## CaCu3Ge4O12 [Im-3]
HSE06 results
calculated least direct gap: 4.02 eV

## Nb<sub>3</sub>S<sub>4</sub> [C2/m, #12]
HSE06 results
calculated least direct gap: 0.14 eV

## Na4Ti5O12 [P-3]
HSE06 results
calculated least direct gap: 4.25 eV
calculated band gap with spin-orbit coupling: 4.20 eV

## C<sub>3</sub>H<sub>6</sub>N<sub>8</sub>O [P2<sub>1</sub>/c, #14]
HSE06 results
calculated least direct gap: 4.35 eV
calculated band gap with spin-orbit coupling: 4.35 eV

## ZnCsPO<sub>4</sub> [Pna2<sub>1</sub>, #33]
HSE06 results
calculated least direct gap: 5.97 eV
calculated band gap with spin-orbit coupling: 5.97 eV

## GaAgI<sub>3</sub>Br [P1, #1]
r2SCAN+rVV10 results
calculated least direct gap: 2.77 eV
calculated band gap with spin-orbit coupling: 2.55 eV

## MnH2CPO6 [C2/m, no. 12]
HSE06 results
calculated least direct gap: 4.54 eV

## Mg<sub>6</sub>Se<sub>5</sub>S [C2/m, #12]
GW (G₀W₀@r2SCAN) results
calculated least direct gap: 3.79 eV
quasiparticle weight at valence top: 0.79
quasiparticle weight at conduction bottom: 0.82
calculated band gap with spin-orbit coupling: 3.54 eV
calculated least direct gap with spin-orbit coupling: 3.78 eV

## Cu2SiO3 [Imm2]
HSE06 results
calculated least direct gap: 2.58 eV
calculated band gap with spin-orbit coupling: 2.39 eV

## TlPb2LaBr8 [P2/m]
HSE06 results
calculated least direct gap: 3.82 eV
calculated band gap with spin-orbit coupling: 2.88 eV
calculated least direct gap with spin-orbit coupling: 3.19 eV

## Ba<sub>2</sub>B<sub>2</sub>O<sub>5</sub> [P-1, #2]
r2SCAN results
calculated least direct gap: 4.72 eV

## MnTlNaBr<sub>6</sub> [P312, #149]
HSE06 results
calculated least direct gap: 1.36 eV
calculated band gap with spin-orbit coupling: 1.12 eV